With a mean-field microkinetic model on optB88-vdW//rev-vdW-DF2 (worse than guessing on published processes), we obtain for thermal ALD of Co on Co(0001) from Co(tmeda)Cl2, then CH3CH(CH3)OH (doses: 10 Pa for 2 s then 100 Pa for 10 s, with 5 s purges, tmeda: tetramethylethylenediamine) (remark: this model missed its lab check; the model has no sink for the precursor's carbon, so any that stays limits growth; no growth of Co; that may be false, as this functional puts deposition too far uphill) a net growth per cycle (GPC) of Co at 300 °C of 0.00 atoms/nm² and a net growth per cycle (GPC) of Co at 400 °C of 0.00 atoms/nm². With a mean-field microkinetic model on r2SCAN+rVV10//rev-vdW-DF2 (worse than guessing on published processes), we obtain for CoSi2 growth by thermal ALD from cobalt N,N'-dimethylacetamidinate, Co(Me-amd)2, and then SiH2I2 on silicon-terminated CoSi2(111) (doses: 10 Pa for 2 s then 100 Pa for 10 s, with 5 s purges, Me-amd: N,N'-dimethylacetamidinate) (remark: this model missed its lab check; growth from the precursor alone may be false; the precursor already loosens a ligand as it lands; the model has no sink for the precursor's carbon, so any that stays limits growth; the precursor may be bound too weakly, as this method favours another spin; unlimited, CVD-like growth from an endless supply of gas, off the film's composition, with solid C favoured) a net growth per cycle (GPC) of Co at 200 °C of 2.1 atoms/nm², a net growth per cycle (GPC) of Si at 200 °C of 0.0091 atoms/nm², a net growth per cycle (GPC) of Co at 300 °C of 95 atoms/nm², a net growth per cycle (GPC) of Si at 300 °C of 0.085 atoms/nm², a net growth per cycle (GPC) of Co at 400 °C of 4000 atoms/nm² and a net growth per cycle (GPC) of Si at 400 °C of 1.2 atoms/nm².